With DFT-r2SCAN, we obtain for a Zn atom (bonded to 4 O; 2.36 Å from the defect) at interstitial H (charge -1; as a hydroxyl; nearest metals Zn at 2.4 Å, Zn at 2.4 Å, Ga at 2.6 Å, In at 2.9 Å and In at 3.5 Å) in a-InGaZnO₄ (low density, 5.24 g/cc) (remark: such values missed their lab check; a learned potential made the glass; it may ionize in a larger cell; metals trap two of the electrons, and in HSE06 such forms are almost never as stable as charge +1) a quadrupole coupling C_Q of ⁶⁷Zn of -10.7 MHz and a field-gradient asymmetry η of 0.80.